DFT results

PBEsol predicts that the (110) surface of Ni4AgAl5 [P4/mmm] (6.1 Å film) has a work function of 4.75 eV. r2SCAN+SOC predicts that the (110) surface plane of AgTa8 [I4/mmm] (13.6 Å film) has a work function of 4.83 eV. LDA predicts that the (001) surface plane of Sn3AsTe2 [C2/m] (13.1 Å film) has a work function of 4.69 eV. HSE06 predicts that the (11-20) surface plane of NbAlC2 [R-3m] (7.8 Å film) has a work function of 4.68 eV. PBEsol predicts that the (110) surface plane of Cu4MnSc5 [P4/mmm] (6.7 Å film) has a work function of 3.59 eV. HSE06 predicts that the (110) surface plane of In2Ca2Sr2N [I4_1/amd] (3.6 Å film) has a work function of 2.33 eV. PBEsol gives the (010) surface plane of Ru3TaTi2 [Cmmm] (19.5 Å film) a work function of 4.59 eV. r²SCAN gives the (100) surface plane of AlPdCaSi2 [I-4m2] (4.1 Å film) a work function of 3.91 eV. AM05 gives the (110) surface plane of Ga2Ta3Zr [Fmm2] (6.7 Å film) a work function of 3.73 eV. rev-vdW-DF2 gives the (10-10) surface plane of SrKSb [P6_3/mmc] (10.0 Å film) a work function of 3.68 eV. r²SCAN gives the (110) surface of ScZrZn2 [P4/mmm] (11.5 Å film) a work function of 3.93 eV. HSE12s predicts that a (001) slab of Al4Ag2La3 (about 8 Å thick (on the ordered crystal's own axes)) has a work function of 3.41 eV. r²SCAN predicts that the (10-10) surface plane of Sn5NiY3 [P-62m] (6.6 Å film) has a work function of 3.19 eV. HSE06 gives the (110) surface plane of Mo2Nb2CN3 [P2/m] (5.1 Å film) a work function of 3.65 eV. LDA gives bromine at the sulfur position (site 2 of 6) in a sheet of ordered W0.8Mo0.2S1.2Te0.8 (1 in 18) (remark: doubtful) a work function of 3.92 eV. PBEsol gives a (010) slab of Pd5Fe (about 11 Å thick, with Ni for the outermost Pd) a work function of 4.69 eV. HSE06 predicts that the (110) surface plane of AuPd5Mg4 [P4/mmm] (9.1 Å film) has a work function of 4.13 eV. optPBE-vdW gives the (11-20) surface plane of tin ditelluride [P-3m1] (10.7 Å film) a work function of 4.97 eV. r2SCAN+D3(BJ) predicts that a two-dimensional crystal of ordered Zr0.5Ti0.5SeTe [Pm] (1 layer) has a work function of 5.13 eV. PBEsol gives the (110) surface plane of WVGe4 [P4/mmm] (6.9 Å film) a work function of 4.37 eV. r²SCAN predicts that the (001) surface plane of Ru6TaTi5 [Immm] (6.5 Å film) has a work function of 4.60 eV. r²SCAN gives the (11-20) surface plane of PtRb4As2 [R-3m] (11.6 Å film) a work function of 2.05 eV. PBEsol predicts that the (001) surface plane of FeCr2 [Fmmm] (11.9 Å film) has a work function of 5.23 eV. HSE06 predicts that the (100) surface plane of Zn2Mg2Sr [I4/mmm] (6.6 Å film) has a work function of 3.18 eV.